substitutional F at the O site in amorphous InGaZnO₄ (charge +1, as a fluoride ion, with F bonded to Ga at 1.87 Å, Zn at 2.20 Å, In at 2.26 Å) was studied in r2SCAN meta-GGA (remark: a learned potential made the glass), where its largest harmonic vibrational wavenumber with only the defect atoms free to move equals 485 cm^-1 and its Bader charge on that F atom equals -0.80 e.